Calculated properties

Q: What does DFT-PBE give for orthorhombic Pb2ZrSnO6 (Pmm2)?
A: The electron effective mass is 0.47 m_e.

Task: estimate the DFT (LDA) result for hexagonal Zn2Ga2O5 (P6_3/mmc).
Answer: electron effective mass 0.20 m_e

Task: estimate the DFT-PBEsol result for Y4InN5 (Immm).
Answer: electron effective mass 0.26 m_e

Task: estimate the DFT (LDA) result for monoclinic cadmium metastannate (C2/m) (-2.4% biaxial strain parallel to (100)).
Answer: electron effective mass 0.17 m_e

Task: estimate the GLLB-SC result for SnMgSeTe (P3m1) (on the lattice of PbMgSeTe).
Answer: electron effective mass 0.41 m_e

Task: estimate the PBE+D3 result for rhombohedral KO3Br (R3m) (-3% biaxial strain parallel to (0001)).
Answer: electron effective mass 0.72 m_e

Task: estimate the DFT-PBEsol result for w-BN (P63mc) (+1.2% uniaxial strain along [1-100]).
Answer: electron effective mass 0.41 m_e

Task: estimate the AM05 result for NaAsF6 (Fm-3m).
Answer: electron effective mass 1.01 m_e

Task: estimate the DFT-r2SCAN result for rhombohedral Cd3SSe2 (R3) (+3% biaxial strain parallel to (0001)).
Answer: electron effective mass 0.11 m_e

Q: What does DFT-PBEsol give for cubic MgZn3O4 (P-43m)?
A: The electron effective mass is 0.19 m_e.

Q: What does DFT-r2SCAN give for RbCdF3 (Pm-3m)?
A: The electron effective mass is 0.44 m_e.

Task: estimate the GFN1-xTB (tight binding) result for monoclinic WMo3S4Se4 (Pm) (+1% biaxial strain parallel to (001)) (remark: doubtful: it relaxed to a cell whose proportions differ from the given one's by over 8%).
Answer: electron effective mass 0.84 m_e

Q: What does DFT-PBE give for rhombohedral GeSi2N4 (R3m) (+2.4% strain applied along the [1-100] axis)?
A: The electron effective mass is 0.38 m_e.

Task: estimate the DFT-PBE result for hexagonal trilithium bismuthide (P6_3/mmc) (-1.6% strain applied along the [0001] axis).
Answer: electron effective mass 0.28 m_e

Task: estimate the DFT-PBE result for cubic AlB3P4 (P-43m) (+4.5% strain applied along the [111] axis).
Answer: electron effective mass 0.37 m_e

Q: What does revTPSS give for ScTaO4 (Cmc21)?
A: The electron effective mass is 1.92 m_e.

Task: estimate the DFT-r2SCAN result for tetragonal Sc2O2Se (I4/mmm).
Answer: electron effective mass 3.18 m_e

Q: What does DFT-PBEsol give for orthorhombic Au2GeS3 (Fdd2)?
A: The electron effective mass is 0.37 m_e.

Q: What does DFT-PBE give for tetragonal hafnium dioxide (P4_2/nmc) ((001) in-plane biaxial strain of +4.5%, no out-of-plane cell relaxation)?
A: The electron effective mass is 0.77 m_e.

Task: estimate the PBE+D3(BJ) result for trigonal Zn2SeTe (P3m1) (ε = -3.6% along [0001], all other strain components zero).
Answer: electron effective mass 0.12 m_e

Task: estimate the DFT-PBEsol result for monoclinic Ge5STe4 (Cm) (+1.2% biaxial strain parallel to (001)).
Answer: electron effective mass 0.21 m_e

Task: estimate the PBE+D3 result for rock-salt calcium monosulfide (Fm-3m) (+0.75% biaxial strain parallel to (001)) (remark: doubtful).
Answer: electron effective mass 0.42 m_e

Q: What does DFT-r2SCAN give for orthorhombic Zn2Cd4SeTe5 (Pmm2) ((010) in-plane biaxial strain of +2.4%, no out-of-plane cell relaxation)?
A: The electron effective mass is 0.09 m_e.

Q: What does DFT-PBE give for orthorhombic GaAl5As6 (Pmm2) (+3% biaxial strain parallel to (001))?
A: The electron effective mass is 0.08 m_e.